LDA against the same structure relaxed again predicts that Fe2P-type Pt2Ge (space group P-62m) (compare: structure) has an energy in LDA above the lower structure in its try's report of 34 meV per atom.
LDA against the same structure relaxed again predicts that RhSbZr (space group Pnma, #62) (compare: structure) has an energy in LDA above the lower structure in its try's report of 171 meV per atom.